Calculated properties

DFT (r2SCAN) gives Al$_{3}$Ir (P6$_{3}$/mmc) an energy of formation of -0.75 eV per atom.
r²SCAN+U gives VHfLi$_{2}$O$_{4}$ (I$\bar{4}$m2) an energy of formation of -2.84 eV per atom.
DFT (r2SCAN) predicts that Sc$_{2}$SiSe (Cmcm) has an energy of formation of -1.37 eV per atom.
DFT (r2SCAN) gives LiNiAlBr6 (P312) an energy of formation of -1.14 eV per atom.
r²SCAN+U+rVV10 predicts that CuO (P42/mmc) has an energy of formation of -0.81 eV per atom. Experiment gives CuO (monoclinic, C2/c) a formation enthalpy of -157.3 kJ/mol.
r²SCAN+U predicts that KLaBiSb3O11 (P23) has an energy of formation of -2.03 eV per atom.
DFT (r2SCAN) predicts that Nb11RuSi24 (C2) has an energy of formation of -0.40 eV per atom.
BEEF-vdW gives Sc2Mg7Sn (P4/mmm) an energy of formation of -0.12 eV per atom.
DFT (r2SCAN) predicts that Ra3Ti2O7 (I4/mmm) (no spin) has an energy of formation of -3.20 eV per atom.
r²SCAN+rVV10 gives aluminum monotelluride (P6$_{3}$/mmc) an energy of formation of -0.44 eV per atom.
r²SCAN+rVV10 gives GaKOS (Cmcm) an energy of formation of -1.65 eV per atom.
r²SCAN+rVV10 predicts that Y$_{2}$BaTe$_{4}$ (I$\bar{4}$2d) has an energy of formation of -1.74 eV per atom.
DFT (r2SCAN) gives Ga$_{2}$Nb$_{3}$B$_{4}$ (Immm) an energy of formation of -0.61 eV per atom.
DFT (r2SCAN) predicts that sodium bismuthate (Pnma) has an energy of formation of -1.24 eV per atom.
DFT (r2SCAN) gives Ti3NbC4 (Pm-3m) an energy of formation of -0.90 eV per atom.
DFT (r2SCAN) predicts that Zn$_{3}$Zr$_{3}$O (Fd$\bar{3}$m) has an energy of formation of -1.07 eV per atom.